Computed values

Formula, Space group, Method, Formation energy from the elements [eV/atom]
C₁₄H₁₄ClNO₄, No. 9, r2SCAN+rVV10, -0.3
Au1 S5 Sc7, No. 63, r2SCAN, -1.8